Computed values

With MEAM (force field), we obtain for the Co-Pt compound CoPt8 (space group #139) (biaxial ε∥ = -0.75%, (001) plane) (remark: without LO-TO splitting) a maximum zone-center phonon frequency (no LO-TO splitting) of 187 cm^-1.
Calculations on GaAl3N2Sb2 (space group #156) with optB88-vdW yield a formation energy per atom of -0.40 eV/atom.
With r²SCAN+D4, we obtain for LaBr2 (space group R3m) (+2.4% biaxial strain in the (0001) plane) an avg. Fermi velocity vF of 0.968 10⁵ m/s, a strain energy of 7.136 meV per atom and a direction-averaged in-plane stress σip (positive for tension) of 1.315 GPa.
Calculations on the Ta-Rh-Ni-Mn compound TaRhNiMn (space group #119) with DFT-r2SCAN (remark: not the ground state) yield a magnetic moment per atom of 0.95 μB/atom.
With DFT-HSE06, we obtain for Ca2WSe5 (calcium tungsten selenide) (space group #5) a calculated bandgap energy of 1.13 eV.
Calculations on CsTaO3 (cesium tantalum oxide) (space group #221) with r²SCAN+D3(BJ)-ATM (remark: without LO-TO splitting) yield a maximum zone-center phonon frequency (no LO-TO splitting) of 433 cm^-1.
With HSE12, we obtain for the Pt-Au compound Pt5Au (space group #123) (biaxial ε∥ = +1.2%, (001) plane) a calculated bandgap energy of 0.00 eV.
Calculations on MgCd4Te5 (space group I-4m2) (-3% biaxial strain in the (001) plane) with DFT-HSE06 yield a mean atomic volume of 34.2 A^3/atom.
Calculations on WMoCSi (space group #25) with DFT-PBEsol yield a mean atomic volume of 12.7 A^3/atom.
Calculations on the Co-In compound Co2In3 (space group #164) with DFT-r2SCAN yield a near-Fermi-level density of states (DOS, window half-width ≈ 0.2 eV) of 0.586 states/eV per atom, a spin polarization near the Fermi level of -52.99 % and a maximum atom-resolved spin moment of 1.201 μ_B.
Calculations on MgHgZn3S5 (magnesium mercury zinc sulfide) (space group #160) with DFT-PBEsol yield a formation energy per atom of -0.80 eV/atom.
Calculations on the Zn-Ag-Al compound ZnAgAl2 (space group #123) with PET-OMat-S (machine-learned potential) yield a single-crystal elastic constant C11 of 109.5 GPa, a single-crystal elastic constant C12 of 82.13 GPa, a single-crystal elastic constant C13 of 55.82 GPa, a single-crystal elastic constant C33 of 125.1 GPa and a single-crystal elastic constant C44 of -0.61 GPa.